Within RPBE//r2SCAN+rVV10, the etch step (*N)2(*NH)SiF + H(g) → (*N)2SiF• + *NH2 (H• breaking the Si-N back bond (to *NH), from the N side) on Si3N4(0001) (β phase) covered by NH2 at 6.0 per nm² and NH at 6.0 per nm² (lateral cell area of 1.50 nm²) (remark: not checked against measurements) is found to have an adsorption energy before reaction (negative if bound) of 0.11 eV.
HfCl4 adsorbed on a full inhibitor layer of pivalic acid (bound by tBuCOOH → C5H9O2* + ½ H2; 3.8 per nm²), less one molecule per cell, on bare Ru(0001) surface (lateral cell area: 1.57 nm²) was studied in rev-vdW-DF2//r2SCAN+rVV10 (remark: not checked against measurements; it binds more strongly between the inhibitors), where its molecular adsorption energy (negative if bound) equals -0.45 eV.
Within r2SCAN + one-dimensional multiphonon theory with HSE06 coupling, C at the O position neighboring H at an interstitial site in monoclinic hafnium oxide (4-coordinate O site, mean O–Hf bond length 2.20 Å, spin-only moments 1 μB (charge 0) and 0 μB (charge -1), charge 0 in a higher-lying local minimum) (remark: one charge is never the lowest (negative U); such values missed their lab check badly, and real capture can be far faster) is found to have a direct multiphonon capture cross-section at 300 K (electron capture at charge 0) of 2.1e-21 cm².
the hydrolysis of the Si–C bond in Si(OH)F2-CH2SiH3 (a cluster model of SiC or SiCO) by water in aqueous solution (associative pathway in pure water, 3 extra explicit H2O) was studied in ωB97M-V/SMD//B3LYP-D4 (remark: this method missed its lab check; in ωB97M-V/SMD it lies below a neighboring minimum, so is no barrier from that side), where its Gibbs energy of the first transition state relative to the separated reactants (Si-O forms, 25 °C) equals 32.0 kJ/mol.
gaseous dmap (name: 1-dimethylamino-2-propoxyl radical) was studied in CCSD(T)//ωB97X-D3(BJ) (remark: not checked against measurements), where its vertical ionization energy equals 8.20 eV, its adiabatic ionization energy (the cation is rearranged) equals 4.68 eV, its vertical electron affinity equals 1.66 eV and its anion vertical detachment energy equals 2.16 eV.
Within r2SCAN+rVV10, an anatase TiO2 supercell of 16 formula units with 1 Y and 1 Ta substituting for Ti (lowest-energy configuration found, zero stress, space group P1, axes of the ideal anatase cell with a ≤ b) (remark: not checked against measurements) is found to have a lattice constant a of 3.806 Å, a lattice constant b of 3.808 Å, a lattice constant c of 9.715 Å, a volume per formula unit of 35.21 Å³ and a largest deviation of a cell angle from 90° of 0.4 degrees.
Within r2SCAN+rVV10, polar orthorhombic (Pca21) HfO2 with Ca on 6.25% of the cation sites and Mo on 6.25% of the cation sites (stress-free, one quasi-random Hf28Ca2Mo2O64 cell, uniform polarization reversal with oxygen crossing the cation planes, through Pbcm) is found to have a volume per cation site (at the transition state) of 32.53 Å³ and a calculated band gap (at the transition state) of 2.1 eV.
The reaction Mo(NtBu)2(NMe2)2 → Mo(NtBu)2(NMe2)* + NMe2* (Mo(NtBu)2(NMe2)2 = bis(tert-butylimido)bis(dimethylamido)molybdenum) at a full inhibitor layer of acetylacetone (enol) (bound by Hacac → C5H7O2* + ½ H2; 3.4 per nm²), less one molecule per cell, on bare TiN(100) slab (supercell area 1.78 nm², p_gas = 10 Pa) was studied in transition-state theory on optB88-vdW//r2SCAN+rVV10 (remark: not checked against measurements; an unconfirmed saddle; with estimated vibrations), where its Arrhenius activation energy of the reaction from the adsorbed state (250 °C) equals 2.36 eV, its log10 of the rate constant of the reaction from the adsorbed state in s⁻¹ (250 °C) equals -14.2 and its log10 of the reaction probability per collision (250 °C) equals -25.3.
The etch step (*Si)3Si• + CH3Cl(g) → (*Si)3SiCl + CH3(g) (the dangling bond taking Cl from CH3Cl) on Si(111) with one F on each top Si atom (lateral cell area of 1.15 nm²) was studied in transition-state theory on rev-vdW-DF2//r2SCAN+rVV10 (remark: r2SCAN+rVV10 missed its lab check on barriers; semilocal DFT tends to lower or remove radicals' barriers), where its log10 of the rate of crossing the barrier in s⁻¹ (from the gas at 1 Torr, per free site, 250 °C) equals 4.2, its log10 of the rate of crossing the barrier in s⁻¹ (from the gas at 1 Torr, per free site, 600 °C) equals 4.0, its log10 of the rate constant of crossing the barrier in s⁻¹ (from the adsorbed state, 25 °C) equals 10.0, its log10 of the rate constant of crossing the barrier in s⁻¹ (from the adsorbed state, 250 °C) equals 11.1 and its log10 of the rate constant of crossing the barrier in s⁻¹ (from the adsorbed state, 600 °C) equals 11.7.
a rutile-based superlattice of TiO2 and SiO2 layered parallel to the (100) plane (5/1 cation-layer stacking, stress-free P2/m structure, axes of ideal rutile, monodomain, clamped-cell response at 0 K) was studied in r2SCAN+rVV10 with PBEsol's Born charges and ε∞ (remark: this method missed its lab check; undoped rutile TiO2 comes out much too soft), where its permittivity between fields of ±1 MV/cm (normal to the layers) equals 63.7, its polarization induced by 1 MV/cm (normal to the layers) equals 5.55 μC/cm² and its energy density stored at 1 MV/cm (normal to the layers) equals 2.77 J/cm³.
the TiF3 + HF abstraction channel of the gas-phase H + TiF4 reaction was studied in ωB97X-D3(BJ), where its reaction entropy at 298 K and 1 bar equals 54.0 J/(mol K) and its zero-point contribution to the reaction enthalpy equals 15.2 kJ/mol.
Within r2SCAN, an In atom (bonded to 5 O; 2.52 Å from the defect) at interstitial H (charge -1; as a hydroxyl; nearest metals In at 2.4 Å, In at 2.5 Å, In at 2.6 Å, Ga at 2.9 Å and In at 2.9 Å) in amorphous In-Ga oxide (In:Ga = 3:1) (remark: such values missed their lab check, which had only other elements; a learned potential made the glass; it may ionize in a larger cell; metals trap two of the electrons, and in HSE06 such forms are almost never as stable as charge +1) is found to have a quadrupole coupling C_Q of ¹¹⁵In of -114 MHz and a field-gradient asymmetry η of 0.75.
Within transition-state theory on HSE06-D3(BJ)//r2SCAN+rVV10, the reaction O-[C4H12NSi]* + Hf(NMe2)4 → O-Hf(NMe2)3* + [C4H12NSi]NMe2* (Hf(NMe2)4 = tetrakis(dimethylamido)hafnium) at a full inhibitor layer of bis(dimethylamino)dimethylsilane (bound by SiMe2(NMe2)2 + H* → SiC4H12N* + C2H7N; 2.3 per nm²) on hydroxylated monoclinic ZrO2(-111), with 4.5 bridging OH per nm² (1.33 nm² cell, gas at 10 Pa) (remark: not checked against measurements; from a constrained structure, not a true saddle; the reference layer relaxed to a lower form; with estimated vibrations) is found to have a Arrhenius activation energy of the reaction from the adsorbed state (250 °C) of 4.02 eV, a log10 of the rate constant of the reaction from the adsorbed state in s⁻¹ (250 °C) of -31.7 and a log10 of the reaction probability per collision (250 °C) of -45.7.
Within PBE0-D3(BJ)//ωB97X-D3(BJ), the gas-phase dissociative ionization e⁻ + MnCl(CO)5 → MnCl(CO)4 + CO⁺ + 2 e⁻ (remark: not checked against measurements) is found to have a thermochemical threshold energy at 0 K of 15.18 eV.
Within r2SCAN-D4//ωB97X-D3(BJ), the gas-phase ion-pair formation e⁻ + MoO2Cl(NMe2) → MoO2(NMe2)⁺ + Cl⁻ + e⁻ (remark: not checked against measurements) is found to have a thermochemical threshold energy at 0 K of 8.76 eV.
Within r2SCAN ΔSCF on r2SCAN+rVV10 geometries, a C atom (in a molecule with no bond to the surface; bonded to 3 C and Hf; one of 2 alike) of intact adsorbed Hf(MeCp)2Me(OMe) on amorphous SiO2 surface with OH at an areal density of 4.1 nm⁻² (surface coverage 0.69 nm⁻²) (remark: not checked against measurements; one small patch, and a learned potential made the glass; the surface is metastable, as it has a lower form) is found to have a core-level C 1s binding-energy shift (relative to C bonded to 3 C and Hf in gaseous Hf(MeCp)2Me(OMe)) of 0.25 eV, an initial-state part of the C 1s shift (relative to C bonded to 3 C and Hf in gaseous Hf(MeCp)2Me(OMe)) of 0.90 eV and a final-state (screening) part of the C 1s shift (relative to C bonded to 3 C and Hf in gaseous Hf(MeCp)2Me(OMe)) of -0.65 eV.